With PBEsol, we obtain for CuAg2Ni3O6 (copper silver nickel oxide) (C2/m) an average bond length from Cu to its 4 closest atoms of 2.214 Å and an average bond length from Ag to its 4 closest atoms of 2.321 Å.

Calculations on TiW5Si4 (titanium tungsten silicide) (P4/mmm) with HSE06 yield a ΔEf of 0.12 eV atom⁻¹.

With HSE06, we obtain for InAl4SbAs4 (R3m) (-1% biaxial strain in the (11-20) plane) a lowest zone-centre optic mode frequency (negative when imaginary) of 39.77 cm^-1.

With r2SCAN, we obtain for calcium oxide (CaO) (Pm-3m) a ρ of 3.807 g/cm^3, a mean nearest-neighbor separation of 2.514 Å, a lattice parameter a of 2.903 Å and a minimum pair distance r_min around Ca sites of 2.514 Å. Measurements on CaO (Fm-3m) find a density of 3.32 g/cm³ (293 K, approximate).

With HSE06, we obtain for YGa3Al2 (P-3m1) a calculated band-gap energy of 0.00 eV.

With PET-OMat-S (machine-learned potential), we obtain for Ta2Mo intermetallic (C2/m) a V/N of 17.3 A^3/atom.

Calculations on CaNiSn3 intermetallic (I4mm) with PBEsol yield a bulk modulus of 68 GPa.

Calculations on SrMgScPt2 intermetallic (I-4m2) with BLYP yield a ΔEf of -1.15 eV atom⁻¹.

With HSE06, we obtain for MoTa4NbC6 (molybdenum tantalum niobium carbide) (P3m1) an electronic density of states near the Fermi level (within about 0.4 eV) of 0.303 states/eV per atom.

Calculations on KLi5Bi2 (P3m1) with PET-OMat-S+D3(BJ) (machine-learned potential) (remark: without LO-TO splitting) yield an ω_max(Γ) of 431 cm^-1.

Calculations on SrZn2O3 (strontium zinc oxide) (Immm) (-4.5% biaxial strain in the (001) plane) with MACE-MPA-0 (machine-learned potential) yield a V/N of 12.2 A^3/atom.

Calculations on CrB-type scandium monosilicide (-2% uniaxial strain along [010]) with AM05 yield an electronic density of states near the Fermi level (within about 0.2 eV) of 0.526 states/eV per atom and a Fermi-surface average of vF of 4.276 10⁵ m/s.

With rVV10, we obtain for CdI2-type vanadium diiodide (-1.5% uniaxial strain along [1-100]) a maximum site-projected spin moment of 2.768 Bohr magnetons, an E_strained − E_unstrained of 1.170 meV per atom and a σ_uniaxial (tensile > 0) of -0.772 GPa.

Calculations on CsCl-type YAl with GW (G₀W₀@PBEsol) yield a calculated band-gap energy of 0.00 eV.

With PBEsol, we obtain for Ni3AuSn2 intermetallic (P-3m1) a ρ(300 K) of 13.7 μΩ·cm.

Calculations on CaNiAgSi2 (calcium nickel silver silicide) (F222) with AM05 yield a V/N of 16.7 A^3/atom.

With rVV10, we obtain for InGa5Se5S (Cm) (at 4 GPa) a V/N of 23.5 A^3/atom.

Calculations on CsRbAg2Se2 (cesium rubidium silver selenide) (P4mm) with HSE06 yield a calculated band-gap energy of 1.48 eV.

Calculations on Nb2Ta4Mo3 intermetallic (P-3m1) (on the lattice of Nb2W4Mo3) with PBEsol yield a basal-plane resistivity due to electron-phonon scattering at 300 K of 8.509 μΩ·cm, a ρph(300 K) along c of 9.326 μΩ·cm, an electron-phonon coupling strength λ of 0.488 and an electronic mean free path at T = 300 K of 7.580 nm.

Calculations on InGa3Te3Se (P3m1) (+1.5% biaxial strain in the (0001) plane, other dimensions held) with r2SCAN+D3(BJ) yield a lowest zone-centre optic mode frequency (negative when imaginary) of 15.37 cm^-1.

Calculations on Rh7Co (Fm-3m) with HSE06 (remark: not the ground state) yield a V/N of 13.5 A^3/atom.

Calculations on Ca2Pd2CoNiP4 (C222) with PBEsol (remark: without LO-TO splitting) yield an ω_max(Γ) of 411 cm^-1.

Calculations on HfSn4S6Se4 (P3m1) (+1.5% biaxial strain in the (0001) plane) with HSE06+D3(BJ) yield a calculated band-gap energy of 1.16 eV.

With PBEsol, we obtain for Sr3GaO (strontium gallium oxide) (Pm-3m) a ΔEf of -1.27 eV atom⁻¹.

With LDA, we obtain for ZrTi4C5 (I4/m) (remark: doubtful: it includes the strain energy of another functional's geometry) a ΔEf of -0.85 eV atom⁻¹.

Calculations on BaSrAsBr (R3m) with PET-OMAD-S (machine-learned potential) yield a ΔEf of -1.61 eV atom⁻¹.

Calculations on Mg2ZnO3 (magnesium zinc oxide) (I4/mmm) (+1.2% uniaxial strain along [110]) with r2SCAN yield a lattice parameter a of 3.002 Å, a lattice constant c of 12.62 Å, a ρ of 4.731 g/cm^3, a mean nearest-neighbor separation of 2.095 Å, a shortest Zn nearest-neighbour distance of 2.107 Å and a largest Zn–ligand distance in the first coordination shell of 2.139 Å.

Calculations on Ta4Nb3 intermetallic (P6/mmm) (-1.2% biaxial strain in the (0001) plane) with PBEsol yield a V/N of 17.8 A^3/atom.

Calculations on CdHg3S3Te (Pmn21) with Stillinger-Weber (force field) (remark: without LO-TO splitting) yield an ω_max(Γ) of 353 cm^-1.

With evGW@r2SCAN, we obtain for HfSn3O8 (hafnium tin oxide) (Pmmm) a calculated smallest valence-to-conduction band gap at the same k-point of 4.085 eV.

Calculations on CuNiAuIn2 (Cm) with PBEsol yield a lattice parameter a of 7.522 Å, a lattice constant b of 4.339 Å, a lattice constant c of 5.236 Å, a ρ of 10.66 g/cm^3, a mean nearest-neighbor separation of 2.562 Å and an average bond length from Au to its 11 closest atoms of 2.821 Å.

Calculations on BaSrCdB2O6 (Cm) with r2SCAN yield a static relative permittivity of 12.1.